gallium nitride GaN, Zn-on-Ga substitution next to a N monovacancy, charge 0, atom: Ga with 3 N at 1.95 to 1.96 Å, 1.9 Å from the defect; r2SCAN (remark: the vacancy's electrons may be shared out unevenly); ground-state q_Bader(Ga): 1.21 e; Bader charge difference Δq of Ga (defective minus pristine crystal): -0.40 e